DFT-HSE06 run on MoSSe, sheet finished: calculated energy band gap = 2.16 eV
WC run on MgCdSi2P4 in I-4 (remark: doubtful: it includes the strain energy of another functional's geometry) finished: formation enthalpy = -0.32 eV per atom
DFT-PBE run on CrFeCN in P3m1, 1 + 1 superlattice finished: net magnetic moment μ = 0.57 Bohr magnetons per atom
PET-MAD-S 1.6+D3(BJ) (machine-learned potential) run on SnGeS2Se2 in P3m1, 2 + 2 superlattice finished: Hill shear modulus = 18.84 GPa, Hill-averaged Young's modulus = 48.57 GPa, elastic constant C11 = 115.8 GPa, elastic constant C12 = 50.63 GPa, elastic constant C13 = 13.79 GPa, elastic constant C33 = 34.43 GPa
HSE06@PBE run on Ag2YInTe4 in P2221, 2 + 2 superlattice finished: calculated energy band gap = 1.60 eV
PET-MAD-S 1.6 (machine-learned potential) run on ScGe2SbS5, two-dimensional structure (remark: doubtful: it includes the strain energy of another functional's geometry) finished: formation enthalpy = -0.73 eV per atom
HSE06@PBE run on SnSb2Se2Te2, two-dimensional structure, two layers, parallel, Te over Sn (remark: doubtful: the step to a band edge, which was taken from another method's bands, may not hold here) finished: ionization potential (IP) = 4.85 eV
DFT-PBEsol run on Cs2SnGeBr6 in P4/mmm, 2 + 2 superlattice (remark: doubtful: differences from other cells or methods may come from unequal k-meshes, smearings or other settings) finished: volume = 35.8 A^3/atom
DFT-PBE run on TaNbCN in Pmma, 1 + 1 superlattice finished: mass per unit volume = 11.36 g/cm³, average nearest-neighbor distance = 2.220 angstrom, a-axis length = 5.462 angstrom, unit-cell parameter b = 3.052 angstrom, lattice constant c = 5.258 angstrom, average distance from N to its 6 nearest neighbors = 2.227 angstrom
DFT-r2SCAN run on HfZrSiGeO8 in I-4, 1 + 1 superlattice (remark: doubtful) finished: orientationally averaged effective hole mass (harmonic average) = 1.505 mₑ
DFT-PBE run on TaGa3 in I4/mmm finished: formation enthalpy = -0.16 eV per atom
SevenNet-l3i5+D3(BJ) (machine-learned potential) run on ScTaO4 (scandium tantalate) in Cmmm finished: bulk modulus B = 203 GPa